crystal, case, method, remark, Bader charge of F (ground state) [e]
clean m-ZrO2(-111), "F atom (bonded to W; F-W 1.83 Å; one of 2 alike) of intact adsorbed WF6, surface coverage 0.75 nm⁻²", r²SCAN on r²SCAN+rVV10 geometries, "at best metastable, as a reacted form is lower", -0.55